{"formula": "NaCoRh2O5", "sg": "Cmcm", "xc": "r2SCAN+U", "rigidity modulus [GPa]": 58, "tensile modulus [GPa]": 155}
{"formula": "Mo8BS16Cl3", "sg": "R32", "xc": "HSE06 hybrid DFT", "calculated bandgap energy [eV]": 1.68}
{"formula": "Na4Li(CN2)2(N3)", "sg": "I4/mmm", "xc": "r2SCAN meta-GGA", "volume per atom [Å3/atom]": 12.1}
{"formula": "Ba3CdCo2O6", "sg": "C2", "case": "temperature: 300", "xc": "r2SCAN+U", "remark": "without scattering by spins", "largest eigenvalue of κ_lat (r2SCAN+U, phonon BTE, T = 300 K) [W m⁻¹ K⁻¹]": 2.01, "κl,avg (300 K, isotopically pure, BTE, r²SCAN+U) [W m⁻¹ K⁻¹]": 1.75, "lattice thermal conductivity along the a axis at 300 K from the Boltzmann transport equation with r2SCAN+U [W m⁻¹ K⁻¹]": 1.82, "lattice contribution to the thermal conductivity along b at 300 K (Peierls–Boltzmann equation, r2SCAN with a Hubbard U correction) [W m⁻¹ K⁻¹]": 1.47, "c-axis lattice thermal conductivity at 300 K from the Boltzmann transport equation with r2SCAN+U [W m⁻¹ K⁻¹]": 1.95}
{"formula": "Sr2PbNbO6", "sg": "P21/c", "xc": "r2SCAN meta-GGA", "crystallographic density Dx [g/cm³]": 6.54, "signed distance to the hull of all other phases (positive above) [meV atom⁻¹]": 75, "E_coh [eV per atom]": 5.61, "total density of states (TDOS) at EF [per eV per atom]": 0.21}
{"formula": "AlB4P4N", "sg": "R3m", "xc": "r2SCAN meta-GGA", "formation energy from the elements [eV per atom]": -0.64}
{"formula": "AgCuB2Se4", "sg": "I-4", "case": "temperature: 900, carriers: electrons, doping: 19", "xc": "r2SCAN meta-GGA", "AMSET electron mobility along the second-best axis at 900 K [cm²/Vs]": 34, "polar optical phonon (POP) fraction of intrinsic electron scattering at 900 K [%]": 86, "polar optical phonon scattering rate of electrons in the pure crystal at 900 K [per ps]": 78.6, "electron mobility at n = 10¹⁹ cm⁻³ and 900 K (AMSET) [cm²/Vs]": 27, "n-type electrical conductivity from AMSET at a carrier density of 10¹⁹ cm⁻³ and T = 900 K [S/cm]": 44, "AMSET power factor at 900 K and optimal electron doping along the most favourable axis [μW/(cm K²)]": 33.0}
{"formula": "SnTe", "sg": "R3m", "xc": "r2SCAN meta-GGA", "incompressibility [GPa]": 31, "observed": "SnTe (cubic, Fm-3m): bulk modulus = 43.5 GPa (300 K)"}